Calculated properties

KNaLaAg(BO3)2 (P21/c, monoclinic) was studied in DFT-r2SCAN, where its formation energy per atom equals -2.43 eV/atom.

Cs2LiBi (P63/mmc, hexagonal) (temperature: 300) was studied in Boltzmann equation in r2SCAN+rVV10, where its average lattice thermal conductivity at 300 K from the Boltzmann transport equation with r2SCAN equals 0.50 W/m·K, its lattice thermal conductivity along the least conductive direction at 300 K (BTE, r2SCAN) equals 0.40 W/m·K, its ratio of maximum to minimum directional lattice thermal conductivity at 300 K from the Boltzmann transport equation with the r2SCAN functional equals 1.72, its mean fractional phonon linewidth at T = 300 K from r²SCAN Boltzmann transport calculations equals 7.33 % and its off-diagonal fraction κ_OD/κ_L at 300 K (BTE, r2SCAN) equals 13.35 %.

Within DFT-r2SCAN, Cd4Se3S (P-43m) is found to have a volumetric mass density of 5.34 g/cm^3, an energy above the convex hull of competing phases of 5 meV/atom and a cohesive energy of 2.62 eV/atom.

LiSr2Ge3 (Fddd) was studied in r2SCAN+rVV10, where its formation energy per atom equals -0.66 eV/atom.

Within r2SCAN+U, Cu3O4 (Cmmm, orthorhombic) is found to have a magnetic moment of 0.14 μ_B/atom.

The (211) surface plane of zinc-blende MgSe was studied in r2SCAN+rVV10, where its surface energy σ equals 0.80 J m-2.

Within DFT-r2SCAN, the (021) surface plane of LiYB4 (Cmmm, orthorhombic) is found to have a work function φ of 2.49 eV.

Within r2SCAN+rVV10, Mg2TiN2 (P-3m1, trigonal) is found to have a volumetric mass density of 3.45 g/cm^3, an energy above the convex hull of competing phases of 77 meV/atom, a cohesive energy of 4.86 eV/atom and a Fermi-level density of states of 0.32 per eV per atom.

InGeAsSe (R3m, rhombohedral) (temperature: 300, bands: hse06, carriers: electrons, doping: 19) was studied in strained cells' stresses (r2SCAN+rVV10), where its AMSET input longitudinal modulus equals 58 GPa.

Within r2SCAN+U+rVV10, KFeSiO4 (P21, monoclinic) is found to have a formation energy per atom of -2.41 eV/atom.

Within Ziman's formula (on r2SCAN's electron-phonon coupling, with PBEsol's spin-orbit correction), RhIr2Sn3 (Pmc21, orthorhombic) (spin-orbit: if heavy) is found to have a d ln ρ_e-ph/dT at T = 300 K (r2SCAN, SOC-corrected where applicable) of 0.351 % per K.

Within DFT-r2SCAN, Ga2MoO6 (P42/mnm) is found to have a volume per atom of 10.3 Å³ per atom.

Within DFT-r2SCAN, KBa3Ta4O12 (Im-3m) is found to have a magnetic moment of 0.00 μ_B/atom.

LaGa2AlN4 (P3121, trigonal) was studied in r2SCAN, of the electrons alone, at long wavelengths, where its birefringence Δn equals 0.062 and its n equals 2.468.

Within Meep, on r2SCAN, CuPdO2 (Pmmm, orthorhombic) is found to have a WGP ER (λ = 248 nm) of 20.9 dB and an optical transmission through the wire-grid polarizer (WGP) at 248 nm of 51 %.

BiScO4 (P2/c, monoclinic) was studied in DFT-HSE06, where its computed minimum vertical gap between the valence and conduction bands equals 2.82 eV, its volumetric mass density equals 7.04 g/cm^3 and its energy above the convex hull of competing phases equals 54 meV/atom.